DFT-PBEsol predicts that Ba2FePbO6 [Fm-3m] (at 9 GPa) (remark: not the ground state) has an electronic density of states near the Fermi level (within about 0.2 eV) of 0.249 states/eV per atom, an electron spin polarization in an energy window around EF of -65.69 % and a largest atomic spin magnetic moment of 2.557 μB.
DFT-PBEsol predicts that hexagonal ZrCo5 [P6/mmm, #191] has a Poisson's ratio (Voigt–Reuss–Hill average) of 0.327, a longitudinal sound velocity vl (polycrystalline) of 6.007 km s⁻¹, a transverse wave speed cT in a polycrystalline solid of 3.045 km s⁻¹ and a ΘD (elastic) of 438.9 K.
LDA (VWN) predicts that cubic TiRuRhIn [F-43m, #216] has a theoretical band-gap energy of 0.00 eV.
DD-r2SCANH predicts that WMo2Se6 [P-6m2] (+3% biaxial strain in the (0001) plane, other dimensions held) has a theoretical Eg^dir of 1.562 eV.